DFT results

- Au<sub>3</sub>V [Pm-3m, No. 221], parallel spin alignment: DFT-LDA net magnetic moment 0.82 μB/atom
- PdNiK<sub>4</sub>S<sub>4</sub> [C2/m, No. 12]: BLYP theoretical band gap 0.75 eV
- C<sub>4</sub>H<sub>8</sub>N<sub>10</sub>S<sub>8</sub> [P-1, No. 2]: vdW-DF2 (remark: doubtful) mean electron effective mass 2.43 m_e
- SnAg<sub>4</sub>Sc<sub>5</sub> [P4/mmm, No. 123]: MACE-MPA-0 (machine-learned potential) shear modulus (Hill average) 24.29 GPa, Young's modulus (Hill average) 64.69 GPa, elastic constant C11 81.22 GPa, elastic constant C12 57.67 GPa, elastic constant C13 54.59 GPa, elastic constant C33 79.97 GPa
- Na2Sc2As2O [I4/mmm]: SCAN+rVV10 density of states within about 0.2 eV of the Fermi level 0.068 states/eV per atom
- AlAg<sub>3</sub>La<sub>2</sub> [Fmmm, No. 69]: WC density of states within about 0.4 eV of the Fermi level 0.826 states/eV per atom
- Ag<sub>3</sub>RhLa<sub>4</sub> [Pmm2, No. 25]: vdW-DF-cx density of states within about 0.2 eV of the Fermi level 0.925 states/eV per atom
- InPd<sub>2</sub>Hf [P4/mmm, No. 123], [100] axis strained uniaxially by +0.75%: HSEsol theoretical band gap 0.00 eV; vs lab value: unstrained InPd2Hf (Heusler, Fm-3m): band gap = 0 eV (a metal, no gap)